| compound | space group | theory | N(E) within ~0.4 eV of E_F [states/eV per atom] |
|---|---|---|---|
| ZrNbN₂ | #156 | DFT (PBE) | 0.395 |